First-principles data

| Crystal | Space group | Method | Remark | Result | measured |
|---|---|---|---|---|---|
| orthorhombic Zn2TiO4 (zinc titanium oxide) | Imma | r²SCAN | has imaginary modes | ε∞ 4.97; refractive index n 2.23; double refraction 0.182; reflectance in the transparent region below the gap 0.145; electronic contribution to the polarizability 10.3 Å³ per formula unit; largest ωLO among the polar modes 732 cm^-1 | Zn2TiO4 (Fd-3m): refractive index 2.17 (at 589 nm) |
| MgZn3Se4 | I-42m | HSE | - | ε∞ 5.51; refractive index n 2.35; double refraction 0.001; reflectance in the transparent region below the gap 0.162; electronic contribution to the polarizability 27.1 Å³ per formula unit | - |
| cubic InAl3Sb4 (indium aluminum antimonide) | P-43m | r2SCAN and r2SCAN+rVV10 | - | ε∞ 11.0; ε_ionic 1.49; refractive index n 3.32; double refraction 0.000; reflectance in the transparent region below the gap 0.288; electronic contribution to the polarizability 44.7 Å³ per formula unit | - |
| tetragonal MnGa2Se4 (manganese gallium selenide) | I-42m | r2SCAN and PBEsol+U | - | ε∞ 7.41; ε_ionic 2.96; refractive index n 2.72; double refraction 0.054; reflectance in the transparent region below the gap 0.214; electronic contribution to the polarizability 28.4 Å³ per formula unit | - |
| orthorhombic BaO3 (barium oxide) | Aea2 | r²SCAN | - | ε∞ 2.98; ε_ionic 7.28; refractive index n 1.73; double refraction 0.094; reflectance in the transparent region below the gap 0.071; electronic contribution to the polarizability 6.36 Å³ per formula unit | - |
| rhombohedral Sr3NiIrO6 (strontium nickel iridium oxide) | R-3c | HSE | - | ε∞ 4.48; refractive index n 2.12; double refraction 0.262; reflectance in the transparent region below the gap 0.128; electronic contribution to the polarizability 19.0 Å³ per formula unit | - |
| orthorhombic ZnVO3 (zinc vanadium oxide) | Cmcm | HSE | - | ε∞ 3.46; refractive index n 1.86; double refraction 0.090; reflectance in the transparent region below the gap 0.090; electronic contribution to the polarizability 7.49 Å³ per formula unit | - |
| orthorhombic B4BaS7 | Pmn21 | r²SCAN | - | ε∞ 5.94; ε_ionic 3.61; refractive index n 2.44; double refraction 0.034; reflectance in the transparent region below the gap 0.175; electronic contribution to the polarizability 29.8 Å³ per formula unit | - |
| rhombohedral Sr2Hf7O16 (strontium hafnium oxide) | R-3 | HSE | - | ε∞ 3.99; refractive index n 2.00; double refraction 0.026; reflectance in the transparent region below the gap 0.111; electronic contribution to the polarizability 37.3 Å³ per formula unit | - |
| Sr3MnSnO7 | I4mm | r2SCAN+U and PBEsol+U | has imaginary modes | ε∞ 6.28; refractive index n 2.51; double refraction 0.396; reflectance in the transparent region below the gap 0.184; electronic contribution to the polarizability 24.1 Å³ per formula unit; largest ωLO among the polar modes 853 cm^-1 | - |
| La2I5 | P21/m | r2SCAN+rVV10 and PBEsol | - | ε∞ 8.86; ε_ionic 3.19; refractive index n 2.98; double refraction 0.817; reflectance in the transparent region below the gap 0.247; electronic contribution to the polarizability 48.4 Å³ per formula unit | - |
| tetragonal MgCdS2 (magnesium cadmium sulfide) | P-4m2 | HSE | - | ε∞ 4.39; refractive index n 2.10; double refraction 0.010; reflectance in the transparent region below the gap 0.125; electronic contribution to the polarizability 12.2 Å³ per formula unit | - |
| rhombohedral AgRuO3 (silver ruthenium oxide) | R-3c | r2SCAN and HSE06 | - | ε∞ 8.96; refractive index n 2.99; double refraction 0.691; reflectance in the transparent region below the gap 0.249; electronic contribution to the polarizability 11.0 Å³ per formula unit; largest ωLO among the polar modes 673 cm^-1 | - |
| KGaCl4 | Pnna | r2SCAN and r2SCAN+rVV10 | - | ε∞ 2.56; ε_ionic 1.97; refractive index n 1.60; double refraction 0.016; reflectance in the transparent region below the gap 0.053; electronic contribution to the polarizability 13.6 Å³ per formula unit | - |
| orthorhombic SrZrO3 (strontium zirconium oxide) | Imma | r²SCAN | - | ε∞ 4.24; ε_ionic 35.9; refractive index n 2.06; double refraction 0.017; reflectance in the transparent region below the gap 0.120; electronic contribution to the polarizability 8.63 Å³ per formula unit | - |
| rhombohedral INZr | R-3m | r2SCAN and r2SCAN+rVV10 | - | ε∞ 6.72; ε_ionic 5.41; refractive index n 2.59; double refraction 0.286; reflectance in the transparent region below the gap 0.197; electronic contribution to the polarizability 9.90 Å³ per formula unit | - |
| pyrite-type GeN2 | - | HSE | - | ε∞ 6.36; refractive index n 2.52; double refraction 0.000; reflectance in the transparent region below the gap 0.187; electronic contribution to the polarizability 3.92 Å³ per formula unit | - |
| monoclinic As2FeLiO7 | C2 | r2SCAN+U and HSE06 | - | ε∞ 3.48; refractive index n 1.86; double refraction 0.032; reflectance in the transparent region below the gap 0.091; electronic contribution to the polarizability 13.9 Å³ per formula unit; largest ωLO among the polar modes 999 cm^-1 | - |
| triclinic C4H10CaN2O5 | P-1 | HSE | - | ε∞ 2.48; refractive index n 1.58; double refraction 0.101; reflectance in the transparent region below the gap 0.050; electronic contribution to the polarizability 14.5 Å³ per formula unit | - |
| monoclinic ThTa2O7 (thorium tantalum oxide) | C2/m | r²SCAN | - | ε∞ 4.97; ε_ionic 25.1; refractive index n 2.23; double refraction 0.164; reflectance in the transparent region below the gap 0.145; electronic contribution to the polarizability 17.0 Å³ per formula unit | - |
| Ba4HfO6 | R-3c | HSE | - | ε∞ 3.79; refractive index n 1.95; double refraction 0.047; reflectance in the transparent region below the gap 0.103; electronic contribution to the polarizability 23.1 Å³ per formula unit | - |
| orthorhombic Mg14ZnCoO16 (magnesium zinc cobalt oxide) | Pmmm | HSE | - | ε∞ 3.17; refractive index n 1.78; double refraction 0.013; reflectance in the transparent region below the gap 0.079; electronic contribution to the polarizability 30.0 Å³ per formula unit | - |
| Ag3AsSe3 | R3c | HSE | - | ε∞ 8.04; refractive index n 2.84; double refraction 0.337; reflectance in the transparent region below the gap 0.229; electronic contribution to the polarizability 28.1 Å³ per formula unit | - |
| monoclinic O8Sb3Ta | Pc | r²SCAN | - | ε∞ 5.02; ε_ionic 30.7; refractive index n 2.24; double refraction 0.127; reflectance in the transparent region below the gap 0.147; electronic contribution to the polarizability 21.9 Å³ per formula unit | - |
| double perovskite Ba2NbO6Sc | Fm-3m | HSE | - | ε∞ 4.45; refractive index n 2.11; double refraction 0.000; reflectance in the transparent region below the gap 0.127; electronic contribution to the polarizability 17.8 Å³ per formula unit | - |
| tetragonal AgMgVO4 (silver magnesium vanadium oxide) | I-4 | HSE | - | ε∞ 3.17; refractive index n 1.78; double refraction 0.071; reflectance in the transparent region below the gap 0.079; electronic contribution to the polarizability 10.8 Å³ per formula unit | - |
| rhombohedral GaO12P3Zr2 | R-3c | HSE | - | ε∞ 2.98; refractive index n 1.73; double refraction 0.056; reflectance in the transparent region below the gap 0.071; electronic contribution to the polarizability 25.2 Å³ per formula unit | - |
| LaInOSe2 | Aem2 | r²SCAN | has imaginary modes | ε∞ 7.31; refractive index n 2.70; double refraction 0.071; reflectance in the transparent region below the gap 0.212; electronic contribution to the polarizability 18.8 Å³ per formula unit; largest ωLO among the polar modes 516 cm^-1 | - |
| monoclinic MgO10P2V2 | P21/c | r2SCAN+U and HSE06 | - | ε∞ 3.37; ε_ionic 5.29; refractive index n 1.84; double refraction 0.181; reflectance in the transparent region below the gap 0.087; electronic contribution to the polarizability 18.0 Å³ per formula unit | - |
| tetragonal B2Cu2O6Sr | I4/mcm | HSE | - | ε∞ 3.03; refractive index n 1.74; double refraction 0.245; reflectance in the transparent region below the gap 0.073; electronic contribution to the polarizability 13.0 Å³ per formula unit | - |
| orthorhombic VC10N2H8F3 | I222 | HSE | - | ε∞ 2.96; refractive index n 1.72; double refraction 0.446; reflectance in the transparent region below the gap 0.070; electronic contribution to the polarizability 21.9 Å³ per formula unit | - |
| Ba2ZnGe2OS6 | P-421m | HSE | - | ε∞ 4.26; refractive index n 2.06; double refraction 0.043; reflectance in the transparent region below the gap 0.120; electronic contribution to the polarizability 37.4 Å³ per formula unit | - |